DFT results

We ran PBEsol + Boltzmann transport on L12 NbRh₃ (remark: the same calculation in r2SCAN missed its lab check) and found that its electron mean free path λ at 295 K, from the ρλ product and the phonon-limited resistivity is 11.5 nm and its current-weighted average mean free path of electrons at 295 K is 13.6 nm.
When an O atom (bonded to 4 In; 3.00 Å from the defect) at interstitial H (charge -1; as H on metal; nearest metals In at 1.8 Å, In at 1.9 Å, In at 2.8 Å, In at 2.9 Å and In at 3.5 Å) in amorphous form of In₂O₃ is calculated with r2SCAN (remark: such values missed their lab check; a learned potential made the glass; usually not the lowest form at this charge), the C_Q (e²qQ/h) of ¹⁷O is -2.72 MHz and the EFG asymmetry parameter η is 0.63.